DFT results

r2SCAN+rVV10 gives the reaction Si2H6(g) + Cl* → SiH3* + SiH3Cl(g) (exchange with a surface group; the two bonds swap partners) at a surface Si atom on chlorine-terminated Si(110) surface (slab model with a 1.25 nm² lateral cell) (remark: not checked against measurements; includes the strain of a crowded layer) a binding energy before reaction (negative if bound) of -0.24 eV and a reaction energy ΔE, separated reactants → separated products of -0.25 eV.